DFT results

crystal; case; method; spin density integrated over the atom's Voronoi cell [electrons]
β-Si₃N₄; Mg dopant on a Si site complexed with an O dopant on a N site, charge +1, spin 1, on the N site with 3 Si at a mean 1.74 Å, about C1 symmetry, nucleus: Si with 4 N at 1.71 to 1.74 Å, 4.12 Å from the atom with the most spin; DD-PBE0 on HSE06 geometries; -0.002